Simulation summary

bare (110)-oriented molybdenum surface, ordered monolayer of the phosphonic acid C10H6F17O3P (R-PO(OH)2 → RPO3H* + ½ H2, R = 1H,1H,2H,2H-perfluorodecyl), molecular coverage 2.86 nm⁻², 1 per periodic cell; rev-vdW-DF2 (remark: this kind of calculation missed its lab check; such tilts were far too large); tail tilt angle θ from the surface normal: 45 degrees
bare (0001)-oriented cobalt surface, ordered monolayer of the sulfonic acid C12H26O3S (R-SO3H → RSO3* + ½ H2, R = dodecyl), molecular coverage 3.17 nm⁻², 1 per periodic cell; rev-vdW-DF2 (remark: this kind of calculation missed its lab check; such tilts were far too large); tail tilt angle θ from the surface normal: 51 degrees